When the (0001) facet of CdO (P6_3/m) (7.4 Å film) is calculated with vdW-DF2, the ionisation energy is 6.22 eV.
We ran HLE17 on Pb_Al (site 1 of 2) in Ga2Al3N5 (I-4m2) (1 in 15) and found that its total magnetic moment per cell is 1.01 μ_B and its largest atomic spin magnetic moment is 0.171 μ_B.
We ran Stillinger-Weber (force field) on HgZn2S3 (P2_1) (remark: without LO-TO splitting) and found that its highest phonon wavenumber at q = 0 (without LO–TO splitting) is 459 cm^-1.
We ran PET-OMat-S (machine-learned potential) on Co_Mn in RbMnI3 (P6_3/mmc) (1 in 6) and found that its ΔE_sub is 1.29 eV.